At the r²SCAN, against HSE06's band edges level, interstitial H in CuIn2AsS2 in I-4m2 shows a ΔE_form(H_i, q = +1) at the VBM of 0.73 eV.
According to the study of a defect (r²SCAN+rVV10, against HSE06's band edges), interstitial H in CdSe in P3221 has a ΔE_form(H_i, q = +1) at the VBM of 0.53 eV and a ΔH_f of the defect at E_F = E_VBM + E_g/2 in its most favorable growth limit of 1.15 eV.
At the r²SCAN+rVV10, against HSE06's band edges level, the H interstitial in ordered Hg0.5Cd0.5Te in P-4m2 shows a ΔE_form(H_i, q = +1) at the VBM of 1.07 eV.
According to r²SCAN+rVV10, against HSE06's band edges, the H interstitial in Cu2SiTe3 in Cc has a ΔE_form(H_i, q = +1) at the VBM of 1.63 eV.
At the r²SCAN+rVV10, against HSE06's band edges level, the H interstitial in Ag2HgGeTeSe3 in Cm shows a ΔE_form(H_i, q = +1) at the VBM of 0.90 eV.
At the r²SCAN+rVV10, against HSE06's band edges level, the H interstitial in ordered Mg0.25Hg0.75Se in P-43m shows a ΔE_form(H_i, q = +1) at the VBM of 0.43 eV.
At the r²SCAN+rVV10, against HSE06's band edges level, interstitial H in TeS2 in R-3m shows a ΔE_form(H_i, q = +1) at the VBM of -0.41 eV.
According to r²SCAN+rVV10, against HSE06's band edges, the H interstitial in In2SnS in I-42d has a ΔE_form(H_i, q = +1) at the VBM of 0.92 eV.
At the the study of a defect (r²SCAN+rVV10, against HSE06's band edges) level, the H interstitial in TbAs3S6 in P21/m shows a ΔE_form(H_i, q = +1) at the VBM of 0.17 eV and a ΔH_f of the defect at E_F = E_VBM + E_g/2 in its most favorable growth limit of 0.84 eV.
According to r²SCAN+rVV10, against HSE06's band edges, interstitial H in Bi3Te2S in P-3m1 has a ΔE_form(H_i, q = +1) at the VBM of 1.12 eV.
At the r²SCAN+rVV10, against HSE06's band edges level, the H interstitial in Sb2AsS2 in C2/m shows a ΔE_form(H_i, q = +1) at the VBM of 0.94 eV.
At the r²SCAN+rVV10, against HSE06's band edges level, interstitial H in AgHg2AlSe4 in I-42m shows a ΔE_form(H_i, q = +1) at the VBM of 0.44 eV.
At the r²SCAN, against HSE06's band edges level, interstitial H in SrNb8O14 in Pbam shows a ΔE_form(H_i, q = +1) at the VBM of -0.69 eV.
At the r²SCAN+rVV10, against HSE06's band edges level, the H interstitial in Bi3O2Se3 in I4/mmm shows a ΔE_form(H_i, q = +1) at the VBM of 0.35 eV.
According to r²SCAN, against HSE06's band edges, the H interstitial in Cu2CdSnSeS3 in Cm has a ΔE_form(H_i, q = +1) at the VBM of 0.86 eV.
At the r²SCAN+rVV10, against HSE06's band edges level, the H interstitial in 1T-titanium disulfide shows a ΔE_form(H_i, q = +1) at the VBM of 0.47 eV.